[RPBE] Ta diffusion along the coincidence interface of Ru(0001) with Ti-terminated TiN(111), 16:13 supercell match, relative rotation 13.9°, with the strain (0.3% and 0.3%) applied to TiN (remark: the same calculation in r2SCAN missed its lab check; an idealized interface): energy of the substitutional Ta above the most stable state of Ta there = 0.00 eV, energy of the pair of substitutional Ta and a vacancy on Ru sites above the most stable state of Ta there = 1.53 eV